Within HSE06 hybrid DFT, V_O with added N near the a-HfO2/a-InGa3Zn2O8 interface (a-HfO2 side of interface 1, d = 0.2 Å) (remark: one site in one model; this method missed its lab check) is found to have an isotropic N-14 hyperfine coupling of the atom with the most spin (charge state +3) of 20.2 MHz.

an O vacancy with 2 of its neighboring O swapped for 2 N, near the a-SiO2/a-InGaZnO4 interface (a-InGaZnO4 side of interface 1, d = 0.8 Å) was studied in HSE06 hybrid DFT (remark: one site in one model; this method missed its lab check), where its isotropic N-14 hyperfine coupling of the atom with the most spin (charge state +3) equals 29.0 MHz.